Computed values

At the optB86b-vdW level, the (111) surface of Ca2Rh (Fm-3m) (7.9 Å film) shows a work function φ of 2.78 eV.
At the HSE06 hybrid DFT level, the (001) surface of TiTa5W6 (Immm) (6.8 Å film) shows a work function φ of 4.99 eV.
At the DFT (PBEsol) level, TiScP(100) (P4/nmm) (film thickness 13.0 Å) shows a work function φ of 3.72 eV.
At the DFT (PBEsol) level, CaBaSb(001) (P4/nmm) (film thickness 17.6 Å) shows a work function φ of 2.16 eV.
According to MS-B86bl, Au2Sc2Mg(100) (P4/mbm) (film thickness 11.5 Å) has a work function φ of 3.34 eV.
At the DFT-LDA level, NiCrSrP2(100) (I-4m2) (film thickness 3.8 Å) shows a work function φ of 4.26 eV.
According to DFT (PBEsol), Ag2LaMg(11-20) (P6_3/mmc) (film thickness 9.6 Å) has a work function φ of 3.38 eV.
At the HSE06 hybrid DFT level, ordered In0.6Ga0.4Te(110) (I4/mmm) (film thickness 12.1 Å) shows a work function φ of 4.53 eV.
According to MS-PBEl, Ir2BaAs2(100) (I4/mmm) (film thickness 8.1 Å) has a work function φ of 3.44 eV.
At the DFT (PBEsol) level, NbScB3(001) (Cmcm) (film thickness 9.3 Å) shows a work function φ of 3.84 eV.
According to HSE06 hybrid DFT, a Bi dopant on a S site (BiS) in a sheet of TiHf2S2Se4 (substitution level 1/6) (remark: doubtful) has a work function φ of 5.43 eV.
According to DFT-LDA, the (100) surface of RuO2 (P42/mnm) (8.9 Å film) has a work function φ of 5.99 eV. In the lab, RuO2 (P42/mnm) shows a work function of 5 eV.